Simulation summary

| Crystal | Space group | Functional | Result |
|---|---|---|---|
| V4CuAuC2 | P-6m2 | r²SCAN | 3d-projected local density of states at the Fermi level per eV per vanadium atom 1.12; 3d-projected local density of states at the Fermi level per eV per copper atom 0.30; 5d-projected local density of states at the Fermi level per eV per gold atom 0.10; 2p-projected local density of states at the Fermi level per eV per carbon atom 0.059 |
| Ti3Fe2 | P4/mmm | r²SCAN | 3d-projected local density of states at the Fermi level per eV per titanium atom 0.59; 3d-projected local density of states at the Fermi level per eV per iron atom 0.19 |